Computed values

Compound  System  Theory  Remark  Valence band maximum relative to the vacuum above (at 0.68 of the way from Γ to X) [eV]  Conduction band minimum relative to the vacuum above (at 0.19 of the way from X to S) [eV]
an SnS-type monolayer of Si2STe (Si and S above, Si and Te below)  relaxed from a polar start  PBEsol with spin-orbit coupling  not checked against measurements; another form is lower than the polar one  -4.108  -3.711